PdSi (001) surface [P2_13], 9.7 Å thick by r²SCAN → work function 4.66 eV